ωB97M-V//r2SCAN+rVV10 gives SiH₄ adsorbed on the clean β-Si₃N₄(10-10) surface (not dissociated, surface concentration 0.76E14 cm-2) (remark: not checked against measurements; at best metastable, as a reacted form is lower in r2SCAN+rVV10) an electronic adsorption energy ΔE_ads, exothermic negative of -0.64 eV. ωB97M-V//r2SCAN+rVV10 gives a substrate-free MoS₂ monolayer with sulfur vacancies on 1/16 of its top-face S sites and adsorbed NO (not dissociated, surface concentration 0.72E14 cm-2) (remark: not checked against measurements) an electronic adsorption energy ΔE_ads, exothermic negative of -2.49 eV. r2SCAN+rVV10//rev-vdW-DF2 gives adsorbed F atom on C-precovered Mo(110), C precoverage 8.9 × 10¹⁴ cm⁻² (1.12 nm² surface supercell) (remark: the same calculation in rev-vdW-DF2 missed its lab check on clean surfaces; the surface itself rearranges; the layer rearranges into a lower form than its reference; the layer has a lower arrangement that the search missed; may include a further rebuilding of the surface) an adsorbate binding energy (negative = attractive) of -5.82 eV and a ΔΔE_ads vs. clean surface (positive = weaker binding) of -0.67 eV. RPBE gives atomic N adsorbed on W(110), with half a layer of O in threefold hollows (2×1) (coverage of 0.88 nm⁻²) (remark: not checked against measurements; a bond of the surface opens) an electronic adsorption energy ΔE_ads, exothermic negative of -5.96 eV and an adsorption energy using one-half the total energy of free N₂ as the zero of -0.89 eV.